Crystal	Space group	Case	Method	Remark	Result
Ag2CoBi	Fm-3m, No. 225	using the Ag2CoSn cell parameters	DFT (LDA)	doubtful	density of states within about 0.2 eV of the Fermi energy 0.999 states/eV per atom; mean Fermi speed 2.650 10⁵ m/s; spin polarization near the Fermi level -49.38 %
B2 ScRu	Pm-3m, No. 221	+3% [110] uniaxial strain	DFT (PBE)	-	density of states within about 0.2 eV of the Fermi energy 0.948 states/eV per atom; mean Fermi speed 5.019 10⁵ m/s; total energy per atom referenced to zero strain 6.100 meV atom⁻¹; σ (uniaxial, tension positive) 3.810 GPa
Hg2H	P-3m1, No. 164	-	DFT (PBE)	-	density of states within about 0.2 eV of the Fermi energy 0.235 states/eV per atom; mean Fermi speed 11.21 10⁵ m/s
AuInNF	R3m, No. 160	-	DFT (PBEsol)	-	density of states within about 0.2 eV of the Fermi energy 0.343 states/eV per atom; mean Fermi speed 1.874 10⁵ m/s
AlCu	P21/m, No. 11	under biaxial strain of +1% in the (010) plane	DFT (PBEsol)	-	density of states within about 0.2 eV of the Fermi energy 0.216 states/eV per atom; direction-averaged in-plane stress σip (positive for tension) 1.824 GPa
TiPdZn2	Fm-3m, No. 225	+0.8% [110] uniaxial strain	DFT (PBEsol)	-	density of states within about 0.2 eV of the Fermi energy 0.508 states/eV per atom; mean Fermi speed 3.101 10⁵ m/s; total energy per atom referenced to zero strain 0.277 meV atom⁻¹; σ (uniaxial, tension positive) 0.977 GPa
MgCNi3	Pm-3m, No. 221	-	LDA (VWN)	-	density of states within about 0.2 eV of the Fermi energy 0.868 states/eV per atom
rock-salt LaSb	-	under biaxial strain of -1% in the (001) plane	DFT (PBE)	doubtful	density of states within about 0.2 eV of the Fermi energy 0.139 states/eV per atom
Ge5C3	Cm, No. 8	under biaxial strain of +1.5% in the (001) plane	GFN1-xTB (tight binding)	-	density of states within about 0.2 eV of the Fermi energy 0.144 states/eV per atom; total energy per atom referenced to zero strain 2.483 meV atom⁻¹; direction-averaged in-plane stress σip (positive for tension) 1.854 GPa
Zr2TiSe6	P-3m1, No. 164	-	DFT (LDA)	-	density of states within about 0.2 eV of the Fermi energy 0.479 states/eV per atom
IrPt	Pm-3m, No. 221	using the CoPt cell parameters	LAK	-	density of states within about 0.2 eV of the Fermi energy 1.201 states/eV per atom; mean Fermi speed 4.361 10⁵ m/s
NaAuH2O2	Pm, No. 6	P = 8 GPa	DFT (PBE)	-	density of states within about 0.2 eV of the Fermi energy 0.102 states/eV per atom